First-principles data

N2PtTi (space group R-3m, rhombohedral), at 15 GPa by DFT-r2SCAN → calculated band gap Eg 0.00 eV
ScLuO3 (space group P-3m1) by RPBE → hole effective mass (harmonic mean over directions) 0.874 m₀
C2Ge2Si3Sn (space group Cmm2, orthorhombic) by GFN1-xTB (tight binding) → cell volume per atom 16.3 A^3/atom
MgCl2 (magnesium chloride) (space group P63/mmc, hexagonal) by DFT-PBEsol → a-axis lattice constant 4.318 Å, lattice constant c 9.506 Å, density 2.060 g/cm³, mean distance to the closest neighbouring atom 2.415 Å [experimental value: MgCl2 (hexagonal, R-3m): density 2320 kg/m³ (298 K)]
F14GeSiTl6 (space group Cmmm, orthorhombic), +1.2% biaxial strain in the (100) plane by PET-OMat-S (machine-learned potential) → cell volume per atom 18.3 A^3/atom
IrNiSi2 (space group Pmm2, orthorhombic) by PET-OMat-S (machine-learned potential) → heat of formation -0.50 eV per atom
MoN2W (space group P63/mmc, hexagonal) by DFT (LDA) → heat of formation -0.71 eV per atom
LiRh3 (space group Imm2) by DFT-PBE → a-axis lattice constant 2.678 Å, lattice parameter b 8.651 Å, lattice constant c 4.680 Å, density 9.667 g/cm³, mean distance to the closest neighbouring atom 2.602 Å, minimum distance from Rh to its nearest neighbors 2.588 Å
In2MnFeO6 (space group P-6m2) by DFT-PBE → net magnetic moment μ 0.86 μB per atom
AuAgSn2 (space group Pmma), on the lattice of AuCuSn2 by DFT-PBEsol → DOS near EF (about ±0.2 eV) 0.318 states/eV per atom
F2O2RbV (space group Pnma, orthorhombic) by PBE+U → maximum local spin moment 0.000 Bohr magnetons
AlP (aluminum phosphide) (space group F-43m, cubic), on the lattice of AlAs by HSE06@PBE → calculated smallest direct gap 2.876 eV [experimental value: unstrained AlP (zincblende, F-43m): smallest direct gap 3.63 eV (at zone centre, extrapolated to 0 K)]